Simulation summary

At the r2SCAN on HSE06 geometries level, a Mg dopant on an In site next to F at an interstitial site (Mg_In–F_i) in c-In2O3 (charge -1, spin 1/2, on the In site with 6 O at a mean 2.18 Å, about C1 symmetry, nucleus: In with 6 O at 2.12 to 2.25 Å, 3.52 Å from the atom with the most spin) (remark: a lower, rearranged state exists; the isotropic part lacks core polarization) shows an isotropic ¹¹⁵In hyperfine coupling a of -20.2 MHz and an axial ¹¹⁵In hyperfine coupling b (A∥ = a + 2b) of 0.56 MHz.